Calculated properties

Q: What does TASK on r2SCAN geometries give for Mo-doped α-Ga2O3 (R-3c) with 3.12% of the Ga sites substituted (1.3×10²¹ cm⁻³) (periodically repeated neutral dopants, lattice constants fixed at the undoped r2SCAN values, no SOC) (remark: not checked against measurements)?
A: The average minority-spin Mo d-level energy in the conduction band above the valence-band edge is 6.55 eV, the onset of the minority-spin Mo d-derived conduction-band states above the VBM is 6.46 eV, the highest energy of the minority-spin Mo d-like states in the conduction band above the top of the valence band is 6.76 eV, the fractional occupation of the conduction-band Mo d level in the minority spin channel is 0.0 % and the percentage of the minority-spin Mo d level in the conduction band residing on the Mo atom is 74 %.

Q: What does TASK on r2SCAN geometries give for α-Ga2O3 (R-3c) with Mo on 6.25% of the Ga sites (2.6×10²¹ cm⁻³) (periodic array of neutral dopants, at the undoped r2SCAN lattice, no spin-orbit coupling) (remark: not checked against measurements)?
A: The average minority-spin Mo d-level energy in the conduction band above the valence-band edge is 6.57 eV, the onset of the minority-spin Mo d-derived conduction-band states above the VBM is 6.38 eV, the highest energy of the minority-spin Mo d-like states in the conduction band above the top of the valence band is 6.82 eV, the fractional occupation of the conduction-band Mo d level in the minority spin channel is 0.0 % and the percentage of the minority-spin Mo d level in the conduction band residing on the Mo atom is 78 %.